crystal  case  method  remark  E_seg vs. substitutional solute in bulk IrAl (E_seg < 0: segregation favored) [eV]
Ir-site Mn at the [11̄0] symmetric tilt Σ3 (111) grain boundary in CsCl-type IrAl  solute at the most compressed Ir site of the GB, 1 atom per 0.62 nm²  r²SCAN  not checked against measurements  0.05